Simulation summary

RuS2 (space group P42/mnm)
functional: HSE12s
lowest zone-centre optic mode frequency (negative when imaginary): -38.49 cm⁻¹